Simulation summary

formula	symmetry	case	theory	remark	result
low-density non-crystalline InGaZnO4 (mass density 5.53 g/cm³)	-	Zn atom (bonded to 5 O; 3.61 Å from the defect) at interstitial H (charge +1; as a hydroxyl; nearest metals Zn at 2.4 Å, In at 2.6 Å, In at 2.7 Å, Ga at 2.9 Å and In at 3.4 Å)	r²SCAN	not checked against measurements; a learned potential made the glass; includes a lasting rearrangement of the glass; without the cell's charged background, about 0.2 eV higher per unit of positive charge; with the core hole its sign may differ	initial-state Zn 1s binding-energy shift (relative to its element's mean in the defect-free film) -0.19 eV; initial-state Zn 1s binding-energy shift (relative to the same atom without the defect) -0.03 eV
OH-terminated bixbyite In2O3(111) with a bridging OH density of 3.4 nm⁻²	-	surface In atom (bonded to 5 O; 1.5 Å below the adsorbate-free surface's top heavy atom) beside the adsorbed product of the step O-H* + Hf(NEtMe)4 → O-Hf(NEtMe)3* + HNEtMe, 0.56 nm⁻² coverage	r2SCAN ΔSCF on r2SCAN+rVV10 geometries	its lab check passed, but had no case like this; the product may have lower forms; less sure, as electrons probably drifted into a level that the hole pulls down	core-level In 3d5/2 binding-energy shift (relative to the substrate's own line) 0.39 eV; final-state (screening) part of the In 3d5/2 shift (relative to the substrate's own line) 0.01 eV
Si(100)-(2×1), with one Cl on each dimer atom	-	C atom (bonded to H, C and N; one of 2 alike) of intact adsorbed 1,3-dimethylimidazol-2-ylidene, coverage 0.85 per nm²	HSE06 ΔSCF on r2SCAN+rVV10 geometries	a bond of the surface opens; less sure, as electrons probably drifted into a level that the hole pulls down	core-level C 1s binding energy (from the vacuum level of the adsorbate-free surface, calibrated to one measured line) 291.92 eV
Pt2Si	#139	substitutional O (O_Pt) in the off-centre configuration	RPBE + defect scattering theory	not checked against measurements; spin-orbit coupling would change it	residual resistivity in the dilute limit (averaged over directions) 12.2 μΩ cm per at.%
Sc3OsC4	#71	r²SCAN geometry, a < b < c setting	HSE	-	mean Fermi velocity 5.43 ×10⁵ m/s
elementary step CH3NC(CH3)NCH2* + O* → CH3NC(CH3)NCH* + OH* on Ru(10-11)	-	-	RPBE//rev-vdW-DF2	-	activation barrier from the separately adsorbed reactants 1.31 eV
aqueous conversion of [Hf(C4H4O6)(H2O)6]²⁺ (square antiprismatic, singlet, ligand bound by 1 alcohol O and 1 carboxyl O, protonated at alcohol O and carboxyl O) to [Hf(C4H4O6)(H2O)5]²⁺ (dodecahedral, singlet, ligand bound by 1 alcohol OH and 2 carboxyl O, protonated at alcohol O and coordinated alcohol O)	-	balanced by liquid water; ligand, in any protonation state: L-tartrate	r2SCAN-D4/SMD//B3LYP-D4 with no outer waters	not checked against measurements	standard Gibbs energy change at 25 °C 5.0 kJ/mol
CuAl2-type AgIn2	-	-	RPBE + Boltzmann transport	the same calculation in r2SCAN missed its lab check	phonon-limited resistivity at 373 K (along a) 19.2 μΩ cm; phonon-limited resistivity at 373 K (along c) 23.0 μΩ cm; phonon-limited resistivity at 373 K (averaged over directions) 20.3 μΩ cm
N-doped amorphous Ga-Zn-O (one N_O, Ga:Zn = 1:2)	-	at an O position whose bonds measured 1.86 and 1.87 Å to Ga and 2.00 Å to Zn before the defect was introduced	DD-PBE0	a learned potential made the glass; not checked against measurements, and a related check on crystals missed; one site in one model	reaction energy of filling the O vacancy (negative if favourable) (from ½N2, charge 0 when empty and -1 when filled, Fermi level at the conduction band minimum) -1.03 eV; reaction energy of filling the O vacancy (negative if favourable) (from ½N2, charge +2 when empty and -1 when filled, Fermi level at the conduction band minimum) -2.72 eV
aqueous oxidation of the Si-C bond of Si(OH)3-CH2SiH3 (a cluster model of SiC or SiCO) by peracetic acid	-	3 more waters included explicitly, 1 mol dm⁻³ etchant, oxidation proceeds stepwise	ωB97M-V/SMD//B3LYP-D4	this method missed its lab check	Gibbs energy of the reactant complex relative to the separated reactants (25 °C) 15.4 kJ/mol; Gibbs energy of the first transition state relative to the separated reactants (Si-O forms and H transfer, 25 °C) 99.2 kJ/mol; Gibbs energy of the intermediate relative to the separated reactants (adduct, 25 °C) 54.9 kJ/mol; Gibbs energy of the product complex relative to the separated reactants (25 °C) -301.0 kJ/mol
Langmuir-Hinshelwood step hfac* + HCOOH* → Hhfac* + HCOO* on Ir(111)	-	Hhfac: hexafluoroacetylacetone (enol), hfac: hexafluoroacetylacetonate	harmonic transition-state theory on rev-vdW-DF2	this method missed its lab check on barriers; a lower minimum lies just before the saddle	log10 of the forward rate constant in s⁻¹ (200 °C, per site at unit coverages) 13.0; log10 of the forward rate constant in s⁻¹ (300 °C, per site at unit coverages) 13.1; log10 of the forward rate constant in s⁻¹ (400 °C, per site at unit coverages) 13.1
insertion channel of the gas-phase SiH2 + TaCl5 reaction leading to Ta(SiH2Cl)Cl4	-	-	ωB97X-D3(BJ)	the bond is only partly broken in the product	Hirshfeld charge on the Ta in the product 0.46 e; Hirshfeld charge on the Si in the product 0.20 e